HSE06 predicts that 15R-SiC (space group R3m, rhombohedral) (under +1.5% shear between [11$\bar{2}$0] and [1$\bar{1}$00]) has a calculated energy gap of 2.75 eV. Experimentally, unstrained SiC (15R, R3m) has a band gap of 3.0 eV (indirect).
GW (G0W0 from PBE) predicts that monoclinic C$_8$H$_8$N$_2$O$_2$ (space group C2/c, monoclinic) (under 4.5 GPa pressure) has a calculated energy gap of 3.59 eV.
HSE06 gives trigonal ordered Cs$_{1.5}$Na$_{1.5}$P (space group P3m1, trigonal) a calculated energy gap of 0.16 eV.
HSE06 predicts that orthorhombic Zr$_3$Ga$_3$Al$_2$ (space group Pmmm, orthorhombic) has a calculated energy gap of 0.00 eV.